Simulation summary

compound; symmetry; case; theory; remark; average electron effective mass [m_e]
trigonal WSSe; P3m1; +2.4% (0001) biaxial strain; rev-vdW-DF2; -; 0.42
monoclinic Ba2TiOF6; Cc; +3% uniaxial strain parallel to [010]; optB86b-vdW; doubtful; 4.71